Simulation summary

monoclinic lanthanum titanium oxynitride (P21) by r2SCAN => electron DOS effective mass 2.2 mₑ, electron effective density of states (Nc) at 300 K 8.4e+19 cm^-3, gap to the next-higher conduction band 0.14 eV, m_h 1.3 mₑ, m*_DOS,h 2.9 mₑ, effective density of states in the valence band at 300 K 1.2e+20 cm^-3